Computed values

Sr₂Zr₃O₈ (C2/m, no. 12), at 4 GPa by HSE06+BSE => binding energy of the first direct exciton 0.899 eV, lowest bright exciton energy 4.929 eV, refractive index at λ = 589 nm from the Bethe–Salpeter equation 2.041